{"compound": "NH2/NH-terminated amorphous Si3N4 (4.3 NH2/nm², 4.3 NH/nm²)", "system": "tetrakis(dimethylamido)hafnium adsorbed on a full inhibitor layer of octylphosphonic acid (bound by OctPO3H2 + NH2* → PC8H18O3* + NH3; 4.3 per nm²), lateral cell area: 1.16 nm²", "method": "transition-state theory on ωB97M-V//r²SCAN+rVV10", "remark": "not checked against measurements; one patch of a glass that a learned potential made; the slab has a lower form; with estimated vibrations", "log10 of the rate constant of molecular desorption in s⁻¹ (150 °C)": 11.8}
{"compound": "bare Co(0001) slab", "system": "H2 adsorbed on a full inhibitor layer of 3-hexyne (bound by hexyne → C6H9* + ½ H2; 3.4 per nm²), lateral cell area: 1.47 nm²", "method": "transition-state theory on optB88-vdW//r²SCAN+rVV10", "remark": "r2SCAN+rVV10 missed its lab check on layers' densities and losses", "log10 of the rate constant of molecular desorption in s⁻¹ (150 °C)": 12.1, "log10 of the rate constant of molecular desorption in s⁻¹ (250 °C)": 12.0, "log10 of the rate constant of molecular desorption in s⁻¹ (350 °C)": 12.0, "log10 of the rate constant of molecular desorption in s⁻¹ (450 °C)": 12.0}
{"compound": "Si(110), with one H on each top Si atom", "system": "GeCl4 adsorbed, 1.25 nm² cell", "method": "transition-state theory on ωB97M-V//r²SCAN+rVV10", "remark": "not checked against measurements", "log10 of the rate constant of molecular desorption in s⁻¹ (150 °C)": 12.5}
{"compound": "methylated amorphous SiO2 (a model of SiOCH), with 2.8 Si-CH3 and 1.4 OH per nm², carrying the product of O-H* + CoCp2 → O-Co(C5H5)* + CpH", "system": "H2 adsorbed, 1.45 nm² cell", "method": "transition-state theory on optB88-vdW//r²SCAN+rVV10", "remark": "not checked against measurements; one patch of a glass that a learned potential made; the precursor's own reaction is doubtful; the slab may have a lower form", "log10 of the rate constant of molecular desorption in s⁻¹ (150 °C)": 9.5, "log10 of the rate constant of molecular desorption in s⁻¹ (250 °C)": 10.7, "log10 of the rate constant of molecular desorption in s⁻¹ (350 °C)": 11.5, "log10 of the rate constant of molecular desorption in s⁻¹ (450 °C)": 12.1}
{"compound": "bare Cu(111) slab", "system": "bis(2,4-dimethylpentadienyl)ruthenium adsorbed on a full inhibitor layer of butanethiol (bound by BuSH → C4H9S* + ½ H2; 6.1 per nm²), less one molecule per cell,, lateral cell area: 1.48 nm²", "method": "transition-state theory on optB88-vdW//r²SCAN+rVV10", "remark": "not checked against measurements; with estimated vibrations", "log10 of the rate constant of molecular desorption in s⁻¹ (150 °C)": 10.4, "log10 of the rate constant of molecular desorption in s⁻¹ (250 °C)": 12.1}
{"compound": "bare Rh(111) slab", "system": "tetrakis(dimethylamido)hafnium adsorbed on a full inhibitor layer of butanethiol (bound by BuSH → C4H9S* + ½ H2; 7.0 per nm²), less one molecule per cell,, lateral cell area: 0.99 nm²", "method": "transition-state theory on optB88-vdW//r²SCAN+rVV10", "remark": "not checked against measurements; its electronic state is in doubt; r2SCAN+rVV10's magnetism here may be an artefact; the reference layer relaxed to a lower form; with estimated vibrations", "log10 of the rate constant of molecular desorption in s⁻¹ (150 °C)": 9.8, "log10 of the rate constant of molecular desorption in s⁻¹ (250 °C)": 11.6, "log10 of the rate constant of molecular desorption in s⁻¹ (350 °C)": 12.8}
{"compound": "clean TiN(100)", "system": "(1,3-cyclohexadiene)(p-cymene)ruthenium adsorbed on a full inhibitor layer of acetic acid (bound by AcOH → C2H3O2* + ½ H2; 5.6 per nm²), lateral cell area: 1.78 nm²", "method": "transition-state theory on r²SCAN+rVV10", "remark": "not checked against measurements; with estimated vibrations", "log10 of the rate constant of molecular desorption in s⁻¹ (150 °C)": 12.2}
{"compound": "chlorinated m-HfO2(-111) (2.3 terminal Cl/nm², 6.9 bridging Cl/nm²)", "system": "tricarbonyl(trimethylenemethane)ruthenium adsorbed, lateral cell area: 1.31 nm²", "method": "transition-state theory on ωB97M-V//r²SCAN+rVV10", "remark": "not checked against measurements; includes the strain of a crowded layer", "log10 of the rate constant of molecular desorption in s⁻¹ (150 °C)": 11.4, "log10 of the rate constant of molecular desorption in s⁻¹ (250 °C)": 12.5}
{"compound": "OH-terminated amorphous Al2O3 (7.2 OH nm⁻²)", "system": "isopropoxodimethylaluminium adsorbed on a full inhibitor layer of (dimethylamino)trimethylsilane (bound by SiMe3(NMe2) + H* → SiC3H9* + C2H7N; 2.7 per nm²), lateral cell area: 1.11 nm²", "method": "transition-state theory on HSE06-D3(BJ)//r²SCAN+rVV10", "remark": "not checked against measurements; one patch of a glass that a learned potential made; the slab has a lower form; with estimated vibrations", "log10 of the rate constant of molecular desorption in s⁻¹ (150 °C)": 6.7, "log10 of the rate constant of molecular desorption in s⁻¹ (250 °C)": 9.6, "log10 of the rate constant of molecular desorption in s⁻¹ (350 °C)": 11.5}
{"compound": "bare Mo(110)", "system": "MoO2Cl2 adsorbed on a full inhibitor layer of CF3C2H4SH (bound by CF3C2H4SH → C3H4SF3* + ½ H2; 5.9 per nm²), less one molecule per cell,, 1.54 nm² cell", "method": "transition-state theory on optB88-vdW//r²SCAN+rVV10", "remark": "not checked against measurements; it binds more strongly between the inhibitors; the reference layer relaxed to a lower form; with estimated vibrations", "log10 of the rate constant of molecular desorption in s⁻¹ (250 °C)": 12.8}
{"compound": "(0001) face of 4H-SiC with a single OH on every outermost silicon", "system": "tricarbonyl(2,3-dimethylbutadiene)ruthenium adsorbed, lateral cell area: 0.98 nm²", "method": "transition-state theory on r²SCAN+rVV10", "remark": "not checked against measurements; on the hexagonally stacked one of this polytype's two terraces", "log10 of the rate constant of molecular desorption in s⁻¹ (150 °C)": 11.9}
{"compound": "bare W(110) slab", "system": "tetrakis(dimethylamido)hafnium adsorbed on a full inhibitor layer of butanethiol (bound by BuSH → C4H9S* + ½ H2; 6.1 per nm²), less one molecule per cell,, lateral cell area: 1.48 nm²", "method": "transition-state theory on optB88-vdW//r²SCAN+rVV10", "remark": "not checked against measurements; the reference layer relaxed to a lower form; with estimated vibrations", "log10 of the rate constant of molecular desorption in s⁻¹ (150 °C)": 10.1, "log10 of the rate constant of molecular desorption in s⁻¹ (250 °C)": 11.8, "log10 of the rate constant of molecular desorption in s⁻¹ (350 °C)": 13.0}
{"compound": "bare Ru(0001) slab", "system": "(cyclopentadienyl)tris(dimethylamido)hafnium adsorbed on a full inhibitor layer of butyltrihydroxysilane (bound by Si(nBu)(OH)3 → SiC4H11O3* + ½ H2; 5.1 per nm²), lateral cell area: 1.57 nm²", "method": "transition-state theory on r²SCAN+rVV10", "remark": "not checked against measurements; with estimated vibrations", "log10 of the rate constant of molecular desorption in s⁻¹ (150 °C)": 12.0}
{"compound": "amorphous MoO3 with 4.1 OH per nm² (a model of molybdenum's native oxide), carrying the product of MoOCl4 → MoOCl3* + Cl*", "system": "H2 adsorbed, lateral cell area: 1.46 nm²", "method": "transition-state theory on ωB97M-V//r²SCAN+rVV10", "remark": "not checked against measurements; one patch of a glass that a learned potential made; the precursor's own reaction is doubtful", "log10 of the rate constant of molecular desorption in s⁻¹ (150 °C)": 12.0, "log10 of the rate constant of molecular desorption in s⁻¹ (250 °C)": 11.9, "log10 of the rate constant of molecular desorption in s⁻¹ (350 °C)": 11.7, "log10 of the rate constant of molecular desorption in s⁻¹ (450 °C)": 11.7}
{"compound": "Cu2O(100) with 5.6 bridging OH per nm² (a model of copper's native oxide), carrying the product of O-H* + Mo(NtBu)2(NMe2)2 → O-Mo(NtBu)2(NMe2)* + HNMe2", "system": "H2 adsorbed, lateral cell area: 1.43 nm²", "method": "transition-state theory on optB88-vdW//r²SCAN+rVV10", "remark": "not checked against measurements", "log10 of the rate constant of molecular desorption in s⁻¹ (150 °C)": 12.8, "log10 of the rate constant of molecular desorption in s⁻¹ (250 °C)": 12.9, "log10 of the rate constant of molecular desorption in s⁻¹ (350 °C)": 12.9, "log10 of the rate constant of molecular desorption in s⁻¹ (450 °C)": 12.9}
{"compound": "amorphous WO3 with 4.1 OH per nm² (a model of tungsten's native oxide), carrying the product of O-H* + RuCp2 → O-Ru(C5H5)* + CpH", "system": "H2 adsorbed, lateral cell area: 1.46 nm²", "method": "transition-state theory on rev-vdW-DF2//r²SCAN+rVV10", "remark": "not checked against measurements; one patch of a glass that a learned potential made; the precursor's own reaction is doubtful", "log10 of the rate constant of molecular desorption in s⁻¹ (150 °C)": 12.2, "log10 of the rate constant of molecular desorption in s⁻¹ (250 °C)": 12.2, "log10 of the rate constant of molecular desorption in s⁻¹ (350 °C)": 12.2, "log10 of the rate constant of molecular desorption in s⁻¹ (450 °C)": 12.1}
{"compound": "Ge(100)-(2×1), with one H on each dimer atom", "system": "tetrakis(dimethylamido)hafnium adsorbed, 1.28 nm² cell", "method": "transition-state theory on optB88-vdW//r²SCAN+rVV10", "remark": "not checked against measurements", "log10 of the rate constant of molecular desorption in s⁻¹ (150 °C)": 10.0, "log10 of the rate constant of molecular desorption in s⁻¹ (250 °C)": 11.8, "log10 of the rate constant of molecular desorption in s⁻¹ (350 °C)": 12.9}